{"compound": "ZrNiZnAl", "space_group": "P-3m1", "system": "on the lattice of ZrNiAuAl", "method": "HSE", "calculated Eg [eV]": 0.00}
{"compound": "V3W5", "space_group": "Im-3m", "system": "on the lattice of Nb3W5", "method": "HISS", "calculated Eg [eV]": 0.00}
{"compound": "Ba4 Bi1 O1 P1", "space_group": "I4mm, No. 107", "method": "r²SCAN", "calculated Eg [eV]": 0.90}
{"compound": "As1 Bi3 Ga4", "space_group": "I-42m, No. 121", "method": "HSE", "calculated Eg [eV]": 0.00}
{"compound": "Ce4 Ge3 Mn4 Si1", "space_group": "I4mm, No. 107", "system": "under an applied pressure of 10 GPa", "method": "HSE", "calculated Eg [eV]": 0.00}
{"compound": "Nb-Ni-Ru compound Nb8Ni3Ru", "space_group": "C2/m, No. 12", "system": "-3% equibiaxial strain in (001), other strain components zero", "method": "N12", "calculated Eg [eV]": 0.00}
{"compound": "Li1 S1 Sb1", "space_group": "P2_1/m, No. 11", "method": "r²SCAN", "calculated Eg [eV]": 0.00}
{"compound": "BaSr", "space_group": "Pmmn", "method": "GGA-PBEsol", "calculated Eg [eV]": 0.00}
{"compound": "SrCaCd2", "space_group": "Amm2", "method": "HSE", "calculated Eg [eV]": 0.00}
{"compound": "Sc2ZrGaC (scandium zirconium gallium carbide)", "space_group": "P4/mmm, No. 123", "method": "r2SCAN+SOC", "calculated Eg [eV]": 0.00}
{"compound": "rhombohedral BaBiO3", "space_group": "R-3", "system": "+1.6% uniaxial strain along [0001], other dimensions held", "method": "HSE", "calculated Eg [eV]": 0.97}
{"compound": "AlB2N3", "space_group": "Imm2", "system": "-1.5% uniaxial strain along [010]", "method": "WC", "calculated Eg [eV]": 3.04}
{"compound": "Cl2 F2 In1 Rb1", "space_group": "P4/mmm, No. 123", "method": "GGA-PBEsol", "calculated Eg [eV]": 3.19}
{"compound": "S4 Se2 Ti3", "space_group": "C2/m, No. 12", "system": "under an applied pressure of 4 GPa", "method": "r2SCAN+D3(BJ)", "calculated Eg [eV]": 0.00}
{"compound": "C1 Mo3 N1 Ru1", "space_group": "Imm2, No. 44", "system": "keeping the TiMo3CN lattice", "method": "MS-B86bl", "calculated Eg [eV]": 0.00}
{"compound": "Ba3 O2 S4 Sr3", "space_group": "Cm, No. 8", "method": "r2SCAN+D3(BJ)", "calculated Eg [eV]": 2.66}
{"compound": "NbPtGa", "space_group": "F-43m", "system": "+2% uniaxial strain along [001]", "method": "r2SCAN0", "calculated Eg [eV]": 1.76}
{"compound": "Cu3 Li1 S1 Se1", "space_group": "P3m1, No. 156", "method": "HSE", "calculated Eg [eV]": 1.76}
{"compound": "Y-Pd-Al compound YPd2Al3", "space_group": "P6/mmm, No. 191", "method": "HSE", "calculated Eg [eV]": 0.00}
{"compound": "niobium dioxide", "space_group": "C2/m, No. 12", "method": "HSE", "calculated Eg [eV]": 0.00, "measured": "NbO2 (I41/a): band gap 0.88 eV"}
{"compound": "Hg2 Se1 Te1", "space_group": "P3m1, No. 156", "system": "uniaxial [1-100] strain of +0.75%", "method": "GGA-PBEsol", "calculated Eg [eV]": 0.00}
{"compound": "MgGeP2", "space_group": "I-42d", "system": "+2% biaxial strain in the (100) plane, other dimensions held", "method": "DFT-LDA", "calculated Eg [eV]": 1.34, "measured": "unstrained MgGeP2 (sphalerite, F-43m): band gap 2.0 eV"}
{"compound": "Mg1 O2 S4 V2", "space_group": "Cm, No. 8", "method": "HSE", "calculated Eg [eV]": 0.73}
{"compound": "As2 Ga2 In1 N1", "space_group": "Cm, No. 8", "method": "r²SCAN", "calculated Eg [eV]": 0.00}
{"compound": "Ga3AlAs3Sb", "space_group": "Amm2", "method": "GGA-PBEsol", "calculated Eg [eV]": 0.23}
{"compound": "Al2Sn3SiO11", "space_group": "P1", "method": "DD-r2SCANH", "calculated Eg [eV]": 4.24}
{"compound": "KAsF6", "space_group": "R-3", "system": "-3% uniaxial strain along [0001]", "method": "HSE", "calculated Eg [eV]": 8.18}
{"compound": "Ti-Nb-Pt compound TiNbPt6", "space_group": "P4/mmm, No. 123", "method": "HSE", "calculated Eg [eV]": 0.00}
{"compound": "In3Ga3Sb2P4", "space_group": "Cm", "method": "HSE", "calculated Eg [eV]": 0.75}
{"compound": "Mg1 O6 Si1 Y2", "space_group": "I4/m, No. 87", "method": "HSE", "calculated Eg [eV]": 5.29}
{"compound": "InTi2AlSb4 (indium titanium aluminum antimonide)", "space_group": "R3m, No. 160", "method": "HSE", "calculated Eg [eV]": 0.00}
{"compound": "CaBeZn2S4 (calcium beryllium zinc sulfide)", "space_group": "P3m1, No. 156", "method": "LC-ωPBE", "calculated Eg [eV]": 8.21}